First-principles data

crystal, space group, functional, density [g/cm³], energy above competing phases [meV/atom], cohesive energy [eV/atom], experimental value
orthorhombic Bi2Se3, Pnma, r2SCAN+rVV10, 7.40, 77, 3.00, "Bi2Se3 (R-3m): cohesive energy = 2.62 eV per atom (heats of formation); Bi2Se3 (tetradymite, R-3m): density = 7.51 g/cm³"